Task: estimate the MS-B86bl result for Ni2CuSb(110) (Fm-3m) (10.4 Å film) (remark: doubtful: it includes the strain energy of another functional's geometry).
Answer: surface energy σ 1.12 J m-2

Task: estimate the r2SCAN result for Pd substituting for Pt in NaPt3O4 (Pm-3n) (1 in 12).
Answer: ΔE_sub -0.02 eV

Task: estimate the r2SCAN result for the (110) surface of Sc4PtIn3 (P4/mmm) (6.8 Å film) (remark: doubtful).
Answer: density of states within about 0.2 eV of the Fermi energy 0.759 states/eV per atom

Task: estimate the DD-PBE0 result for LiSrBO3 (P21/c).
Answer: computed largest energy gap near the Fermi level 8.014 eV and computed occupied-unoccupied gap 8.014 eV
In experiments on LiSrBO3 (P21/c), the optical gap is 5.81 eV (powder, sol-gel phosphor host, Gd-doped samples studied, diffuse reflectance).

Q: What does optB86b-vdW give for Sb substituting for Cu in chalcopyrite CuAlS2 (I-42d) (1 in 10) (remark: doubtful: it includes the strain energy of another functional's geometry)?
A: The ΔE_sub is 3.05 eV.

Q: What does HSE06 give for Cu substituting for Ni in Li2NiO6I (R3) (1 in 4)?
A: The density of states within about 0.4 eV of the Fermi energy is 0.002 states/eV per atom, the net spin magnetisation per cell is 5 μB and the maximum local spin moment is 1.108 μB.

Task: estimate the r2SCAN result for In5CP2N2 (C2/m) (remark: doubtful: the cell and its end members may not have kept one structure).
Answer: E_mix (ref. In5CN4 and In5CP4, both I4/m) 125.8 meV per atom

Task: estimate the PBEsol result for Cu substituting for Au in Fe2RhAu (P4/mmm) (1 in 8).
Answer: density of states within about 0.4 eV of the Fermi energy 0.837 states/eV per atom, spin polarisation near the Fermi level -29.36 %, net spin magnetisation per cell 52.33 μB and maximum local spin moment 2.904 μB

Q: What does r2SCAN give for Mg12CSe11 (P1) (close pair)?
A: The net spin magnetisation per cell is 4 μB and the maximum local spin moment is 1.258 μB.

Q: What does PBEsol give for Ta4Nb3(0001) (R-3m) (19.8 Å film)?
A: The density of states within about 0.2 eV of the Fermi energy is 1.288 states/eV per atom.

Q: What does HSE06 give for Te substituting for Ru in 6H-perovskite Ba3CaRu2O9 (1 in 4) (remark: not the ground state)?
A: The computed occupied-unoccupied gap is 1.276 eV, the net spin magnetisation per cell is 8 μB and the maximum local spin moment is 1.646 μB.

Q: What does r2SCAN give for Ga substituting for Zn in Ni9ZnSb2 (P4/mmm) (1 in 4)?
A: The lattice constant a is 3.655 Å, the c-axis lattice parameter is 10.81 Å, the mean distance between the dopant and its 12 nearest neighbours is 2.521 Å and the volumetric strain based on volume per atom is -0.020 %.

Q: What does r²SCAN+rVV10 give for a neutral Ni vacancy (4-fold site) in La2Ni3IrGe4 (P4mm) (30-atom cell)?
A: The density of states within about 0.4 eV of the Fermi energy is 0.594 states/eV per atom.

Q: What does rVV10 give for a neutral S vacancy (next to 2 Mo and 1 V) in V2ReMoS8 (Pmm2) (24-atom cell, from the pure elements)?
A: The E_f is 2.75 eV.

Q: What does HSE06 give for Bi substituting for Sn in Ba3MnSn2O9 (P-3m1) (1 in 4) (remark: doubtful: it includes the strain energy of another functional's geometry)?
A: The ΔE_sub is 2.71 eV.

Task: estimate the r2SCAN result for Ti substituting for Ni in beta1-trinickel silicide (1 in 24).
Answer: lattice constant a 3.488 Å, mean distance between the dopant and its 12 nearest neighbours 2.514 Å and volumetric strain based on volume per atom 2.051 %